Computed values

| Crystal | System | Functional | Remark | Quadrupole coupling C_Q of ⁶⁷Zn [MHz] | Field-gradient asymmetry η |
|---|---|---|---|---|---|
| amorphous Ga-Zn oxide (Ga:Zn = 1:5) | Zn atom (neighbours O at 1.86, 1.95, 1.96 and 2.10 Å; nearest metal Zn at 2.62 Å; 2.49 Å from the defect) at interstitial H (charge +1; as a hydroxyl; nearest metals Zn at 2.4 Å, Zn at 2.5 Å, Zn at 2.6 Å, Zn at 2.8 Å and Zn at 2.8 Å) | r2SCAN | such values missed their lab check; a learned potential made the glass | 25.7 | 0.52 |